| crystal | system | functional | remark | result |
|---|---|---|---|---|
| monoclinic HfO$_{2}$ | Nb–In complex (Nb$_{Hf}$–In$_{Hf}$), charge -1, spin 1/2, about C1 symmetry, nucleus: Nb with 7 O at 1.94 to 2.27 Å, part of the defect and with the most spin | r2SCAN on HSE06 geometries | - | net spin on the atom (in its Voronoi cell) 0.748 electrons |
| bare rutile SnO2(110) | ordered monolayer of the alcohol C12H26O (R-OH → RO* + H*, R = dodecyl, H* on a surface anion), 3.11 molecules per nm², 2 per cell | rev-vdW-DF2 | sensitive to the slab's thickness | number of gauche bonds in the tails 0 per cell; mean number of bonds to the surface 1 per molecule; mean bond length from the molecule's O to the surface's Sn 2.06 Å |